* HfZrSnS2Te3Se (space group Cm, no. 8): r2SCAN+D3(BJ) enthalpy of formation -1.0 eV/atom
* CaRhBi (space group Pnma, no. 62): DFT (PBEsol) elastic Debye temperature θ_D 207.5 K
* CdHg2STe2 (space group Imm2, no. 44): Stillinger-Weber (force field) wavenumber of the lowest-lying optical phonon at the Brillouin zone centre (negative if imaginary) 47.99 cm-1
* Ni3Cu (space group P4/mmm, no. 123): PBEsol+DMFT largest paramagnetic-state d-shell local moment at long times 0.312 Bohr magnetons, largest instantaneous d-shell magnetic moment 1.026 Bohr magnetons, mass enhancement factor 2.229
* Hf2TiSe4Te2, neutral Hf vacancy (next to 3 Se and 3 Te) in a sheet, 27-atom cell: DFT (PBEsol) (remark: doubtful) WF 5.3 eV
* Ru2Ni3Cu2 (space group R3m, no. 160), silver substituting for copper (AgCu) (next to 6 Cu and 6 Ni), x_Ag = 12.5%: DFT (r2SCAN) electronic density of states near the Fermi level (within about 0.4 eV) 0.996 states/eV per atom, spin polarization ratio near the Fermi energy -36.52 %, total spin magnetic moment of the cell 7.779 Bohr magnetons, largest atomic spin magnetic moment 0.737 Bohr magnetons
* BaPtAl2 (space group Cmcm, no. 63): HSE12s electronic density of states near the Fermi level (within about 0.2 eV) 0.467 states/eV per atom
* BaIn3Bi (space group I4mm), (100) surface, 9.8 Å film: DFT (LDA) (remark: doubtful: the cells may differ in a second way, such as a distortion that only some of them made, so their differences needn't come from the stated change) electronic density of states near the Fermi level (within about 0.2 eV) 0.450 states/eV per atom
* TaPd5Zn4 (space group P4/mmm), (110) surface, 6.0 Å film: vdW-DF2 (remark: doubtful: it includes the strain energy of another functional's geometry) E_surf 0.9 J m⁻²
* Sr2CoTaO6 (space group Fm-3m, no. 225), potassium substituting for strontium (KSr), site fraction 1/8: DFT (r2SCAN) (remark: doubtful: the cells may be in different spin or electronic states, so their differences needn't come from the stated change) a-axis lattice constant 7.900 Å, ⟨d⟩ from the doped site to its 12 NNs 2.848 Å, relative change in volume per atom 5.279 %
* Ti3Ag (space group P4/nmm, no. 129), cadmium substituting for silver (CdAg), site fraction 1/8: hybrid DFT (HSE06) electronic density of states near the Fermi level (within about 0.4 eV) 0.767 states/eV per atom
* hexagonal YGaO3 (space group P63cm, no. 185), iron substituting for gallium (FeGa), site fraction 1/6: DFT (r2SCAN) calculated energy of the lowest unoccupied state relative to the highest occupied state 1.744 eV
* Cs2LiTlCl6 (space group Fm-3m, no. 225), neutral missing cesium atom (VCs), 30-atom simulation cell: RS-DDH (remark: doubtful) total spin magnetic moment of the cell 1 Bohr magnetons
* NaAgZn2In2S6 (space group Pm, no. 6): DFT (PBEsol) V/N 23 Å^3/atom
* CaIrB (space group C2/m): DFT (r2SCAN) enthalpy of formation -0.6 eV/atom
* TiMoPd6 (space group Pmm2, no. 25), neutral missing palladium atom (VPd) (site 3 of 4), 32-atom simulation cell: HISS electronic density of states near the Fermi level (within about 0.4 eV) 0.455 states/eV per atom
* Al5P2As3 (space group C2, no. 5), (100) face, film thickness 13.3 Å: HISS+SOC calculated band gap E_g 1.0 eV
* KHClI (space group Pm, no. 6), neutral missing chlorine atom (VCl), 32-atom simulation cell: DFT (LDA) total spin magnetic moment of the cell 1 Bohr magnetons, largest atomic spin magnetic moment 0.736 Bohr magnetons
* LaZrNO2 (space group Pnma, no. 62), neutral oxygen interstitial (O_i), 40-atom simulation cell: hybrid DFT (HSE06) maximum host-atom displacement Δr_max 0.560 Å
* Ru4Co4NiRh3 (space group Fmm2, no. 42): DFT (PBEsol) net magnetization 0.5 μ_B/atom
* La3ScI4Br4 (space group Cm, no. 8): HSE06+D3(BJ) enthalpy of formation -1.9 eV/atom
* Co3Cu (space group P4/mmm), (110) surface, 3.5 Å film: hybrid DFT (HSE06) calculated band gap E_g 0.0 eV
* Cs2Fe4Sb3P (space group Amm2): PBEsol+DMFT largest paramagnetic-state d-shell local moment at long times 0.915 Bohr magnetons, largest instantaneous d-shell magnetic moment 1.963 Bohr magnetons, mass enhancement factor 2.311
* Co2CuSn4 (space group R-3m), (10-11) surface, 10.5 Å film: DFT (r2SCAN) mean NN distance 2.559 Å, distance between the top and bottom atomic planes of the slab 9.062 Å, shortest interatomic distance d_min 2.513 Å